Computed values

Calculations on the reaction O-AlMe2* + iPrOH → O-AlMe(OiPr)* + CH4 (co-reactant's ligand exchange; following O-H* + AlMe3 → O-AlMe2* + CH4; the grafted Al is bonded to one O and one OH of the surface) on α-cristobalite SiO$_2$(101) with a single-silanol density of 4.9 nm⁻² (simulation box cross-sectional area: 1.63 nm2) with transition-state theory on r2SCAN+rVV10 (remark: this method missed its lab check on barriers) yield a log10 surface reaction rate constant (s⁻¹, from the adsorbed state, 100 °C) of 3.1, a log10 surface reaction rate constant (s⁻¹, from the adsorbed state, 200 °C) of 5.2, a log10 surface reaction rate constant (s⁻¹, from the adsorbed state, 300 °C) of 6.5 and a log10 surface reaction rate constant (s⁻¹, from the adsorbed state, 400 °C) of 7.4.